When WZr3N6 (Cmc2_1) is calculated with DD-RSH-CAM+SOC, the theoretical widest band gap in the vicinity of the Fermi level is 2.610 eV and the theoretical occupied-unoccupied gap is 2.610 eV.